Simulation summary

Compound; Symmetry; Theory; Result
orthorhombic Bi3InBa3; Cmce, orthorhombic; HSE06 hybrid DFT; "calculated direct gap Eg^dir 0.47 eV; calculated band gap with SOC 0.00 eV"
cubic TcK2Br6; Fm-3m, cubic; HSE06 hybrid DFT; calculated direct gap Eg^dir 2.50 eV
GaCrS3; Pnma; HSE06 hybrid DFT; calculated direct gap Eg^dir 2.92 eV
orthorhombic SnZrSe4; Pmn21, orthorhombic; HSE06 hybrid DFT; "calculated direct gap Eg^dir 0.59 eV; calculated band gap with SOC 0.00 eV"